Calculated properties

PBE0-D3(BJ)/SMD//B3LYP-D4 run on aqueous reaction Ge(OH)3-OH + HCl (Ge-O bond cleavage), with 3 extra water molecules treated explicitly, 1 mol L⁻¹ preassembled etchant, via an associative pathway (remark: this method missed its lab check) finished: Gibbs free energy of activation ΔG‡ at 25 °C for the greatest climb from the reactants or any previously reached minimum = 25.1 kJ mol⁻¹, lg(k/s⁻¹) per bond from Eyring theory at 25 °C and c(preassociated etchant) = 1 mol/L = 8.4
ωB97M-V/SMD//B3LYP-D4 run on aqueous cleavage of the Si-N bond of Si(NHSiH3)3-NH2 (a cluster model of silicon nitride) by water (helped by acetic acid), 3 additional explicit water molecules, 1 M etchant, associative pathway, not the lowest path found (remark: this method missed its lab check; ωB97M-V's Si-N barriers are far below those from measured etch rates) finished: Gibbs free energy of activation ΔG‡ at 25 °C for the greatest climb from the reactants or any previously reached minimum = 41.4 kJ mol⁻¹
LC-ωPBE-D3(BJ)/SMD//B3LYP-D4 run on H3PO4-aided reaction of Si(NHSiH3)2(OH)-NHSiH3 (SiN cluster model) with liquid water to break the Si-N bond, associative pathway, 3 additional explicit waters, etchant concentration 1 mol/L (remark: this method missed its lab check; ωB97M-V's Si-N barriers are far below those from measured etch rates) finished: Gibbs free energy of activation ΔG‡ at 25 °C for the greatest climb from the reactants or any previously reached minimum = 48.6 kJ mol⁻¹, log10 of the reaction rate per bond in 1/s from the Eyring equation at 25 °C with 1 M etchant = 4.3
ωB97M-V/C-PCM//B3LYP-D4 run on aqueous Si(NHSiH3)(OSiH3)(OH)-NHSiH3 + HF reaction (Si–N cleavage, silicon oxynitride cluster model), associative pathway, 3 additional explicit waters, etchant concentration 1 mol/L (remark: this method missed its lab check; ωB97M-V's Si-N barriers are far below those from measured etch rates) finished: Gibbs free energy of activation ΔG‡ at 25 °C for the greatest climb from the reactants or any previously reached minimum = 56.3 kJ mol⁻¹, log10 of the reaction rate per bond in 1/s from the Eyring equation at 25 °C with 1 M etchant = 2.9
ωB97M-V/C-PCM//B3LYP-D4 run on aqueous reaction of HCl with the In-silicate model cluster [In(OH)3-OSi(OH)3]⁻ to break the In-O bond, pathway via initial coordination of the entering group to the metal, an alternative to the lowest one located, 3 additional explicit waters, preassembled etchant at 1 mol/L (remark: this method missed its lab check; the metal has fewer neighbors than in many solids, so may react far more easily than its film; the metal may hold too few waters; ωB97M-V's barriers on metals are below measured ones; forms with a further bridge, which can be much lower, were left out) finished: Gibbs free energy of activation ΔG‡ at 25 °C for the greatest climb from the reactants or any previously reached minimum = 41.5 kJ mol⁻¹
DLPNO-CCSD(T)/CBS//B3LYP-D4 plus ωB97M-V/SMD solvation run on breaking of the silicon-silicon bond in SiH(OH)2-SiH3 (a molecular model of silicon) by HF under aqueous conditions, 3 additional explicit water molecules, 1 M etchant, associative pathway, not the lowest path found (remark: this method missed its lab check) finished: Gibbs free energy of activation ΔG‡ at 25 °C for the greatest climb from the reactants or any previously reached minimum = 89.8 kJ mol⁻¹
r2SCAN-D4/SMD//B3LYP-D4 run on aqueous oxidation of the Si-Si bond of SiH2(OH)-SiH2BH3⁻ (a cluster model of boron-doped silicon) by peracetic acid, 3 extra explicit H2O, [etchant] = 1 M, multistep oxidation pathway (remark: this method missed its lab check) finished: Gibbs free energy of activation ΔG‡ at 25 °C for the greatest climb from the reactants or any previously reached minimum = 82.6 kJ mol⁻¹, log10 of the reaction rate per bond in 1/s from the Eyring equation at 25 °C with 1 M etchant = -1.7
PBE0-D3(BJ)/SMD//B3LYP-D4 run on the aqueous cleavage of the Si-O bond of Si(OSi(OH)3)2(OH)-OSi(OH)3 (a cluster model of SiO2) by OH⁻, 3 further explicit waters, etchant at 1 mol/L, associative path (remark: this method missed its lab check) finished: Gibbs free energy of activation ΔG‡ at 25 °C for the greatest climb from the reactants or any previously reached minimum = 73.8 kJ mol⁻¹, log10 of the reaction rate per bond in 1/s from the Eyring equation at 25 °C with 1 M etchant = -0.1